Measurements on the (110) surface of GaAs (F-43m) find an electron affinity of 4.07 eV (single crystal, (110) face, photoelectric threshold minus gap). HSE06@PBE gives the (110) face of cubic GaAs (8.1 Å film) a conduction band minimum below the vacuum level of 3.66 eV.
HSE06 predicts that the (100) face of InBAlAs3 (space group Imm2, No. 44) (3.8 Å film) has a conduction band minimum below the vacuum level of 3.56 eV.